First-principles data

[r2SCAN] Zn₂Ba (#15): unscreened intraband plasma energy = 3.62 eV, unscreened plasma energy (minimum over polarisation directions) = 3.34 eV, lowest plasmon energy = 10.11 eV, LSPR quality factor −ε′/ε″ (λ = 633 nm) = 0.03, α_s (opaque sample) = 38 %, light transmittance τ_v of a 10 nm layer = 24 %